First-principles data

formula	symmetry	case	method	remark	result
3C-SiC	-	Sc on the Si site (ScSi), 3C polytype, charge 0, spin 1/2, about C3v symmetry, nucleus: Sc with 4 C at 2.10 to 2.17 Å, part of the defect, 2.17 Å from the atom with the most spin	DD-PBE0 on HSE06 geometries	not checked against measurements	quadrupole coupling eQVzz/h of ⁴⁵Sc -16.8 MHz
wurtzite GaN	P63mc	Ca on Ga's site next to Sc on Ga's site, charge +1, spin 1, about Cs symmetry, nucleus: Sc with 4 N at 2.02 to 2.08 Å, part of the defect, 4.84 Å from the atom with the most spin	hybrid DFT (HSE06)	not checked against measurements	quadrupole coupling eQVzz/h of ⁴⁵Sc 7.48 MHz; field-gradient asymmetry η 0.89
AlN (aluminum nitride)	-	Sc–vacancy defect pair (ScAl–VN), charge -1, spin 1, about Cs symmetry, nucleus: Sc with 3 N at 2.11 to 2.16 Å, part of the defect and with the most spin	hybrid DFT (HSE06)	not checked against measurements	quadrupole coupling eQVzz/h of ⁴⁵Sc 12.5 MHz; field-gradient asymmetry η 0.63
monoclinic ZrO₂	-	Sc–Ta defect pair (ScZr–TaZr), charge -1, spin 1/2, about C1 symmetry, nucleus: Sc with 7 O at 2.07 to 2.36 Å, part of the defect, 3.27 Å from the atom with the most spin	hybrid DFT (HSE06)	not checked against measurements	quadrupole coupling eQVzz/h of ⁴⁵Sc -9.67 MHz; field-gradient asymmetry η 0.34